Calculated properties

Calculations on a surface Al atom (bonded to 9 Al, and to C of the adsorbate; 0.1 Å above the adsorbate-free surface's top heavy atom) beside intact adsorbed CO on pristine Al(111) (surface coverage 0.91 nm⁻²) with r²SCAN+rVV10 yield an Al-Al bond length (min) of 2.83 Å, a longest Al–Al bond length of 2.89 Å and an Al–C bond length to the adsorbate of 2.01 Å.